Computed values

Calculations on the (11-20) surface of Al4B6O15 (R3) (ending in O over B, from the bulk band edges) with r2SCAN yield a CBM depth below vacuum of 1.87 eV.

Calculations on magnesium on the copper site (Mg_Cu) in stannite Cu2ZnGeSe4 (I-42m, #121) (in the growth environment that most promotes this defect) with r²SCAN with HSE06 band edges yield a formation energy in the +1 charge state with the Fermi level at the valence band maximum of 0.15 eV and a formation energy in the 0 charge state with the Fermi level at the valence band maximum of 0.94 eV.

Calculations on BiMn7O12 (Im-3) with r2SCAN yield a Bi magnetic moment of 0.03 μB and an O magnetic moment of 0.03 μB.

Calculations on the (110) surface of Sc5BSe4 (I4/m) (ending in Se over Sc) with r2SCAN yield an outward shift δz of outer Se atoms with respect to mid-slab of 0.09 Å.

With r2SCAN, we obtain for the (001) surface of Mg6Ir (Cmcm) (ending in half a plane of Mg over Mg) a surface formation energy of 1.02 J m⁻².

With r2SCAN, we obtain for a dilute Si dopant in cubic TiW (Fd-3m, #227) (remark: it replaces W; with a chemical potential of -0.11 eV for the replaced atom) a heat of solution with respect to the pure elemental solute of -0.95 eV.

With r2SCAN, we obtain for the (001) face of tetragonal TiMoN2 (P4/mmm, #123) (MoN termination above TiN) a WF of 3.42 eV.

With r²SCAN+rVV10, we obtain for the (010) face of monoclinic Sr2Ca3Sb4 (P2_1/c, #14) (Sr termination above Ca, from the bulk band edges) a CBM depth below vacuum of 2.54 eV.

Calculations on nitrogen on the oxygen site (N_O) in monoclinic RbTaO3 (4i site at (0.12, 0, 0.45), under the growth conditions most favorable for the defect) with r²SCAN with HSE06 band edges (remark: further charges may be stable) yield a ΔHf (EF = E_VBM + Eg/2) of 1.74 eV.

Calculations on the (01-12) face of rhombohedral Sr3IrO6 (R-3, #148) (Sr termination above 2 O, Sr and 2 O, from the bulk band edges) with HSE06 yield a CBM depth below vacuum of 2.54 eV.

With r²SCAN+rVV10, we obtain for trigonal InSiSe3 (P-31m, #162) an atomic volume of 25.0 Å³ per atom.

Calculations on the (210) surface of cubic SrMoO3 (Pm-3m) (ending in MoO2 over SrO) with r2SCAN yield a WF of 3.22 eV.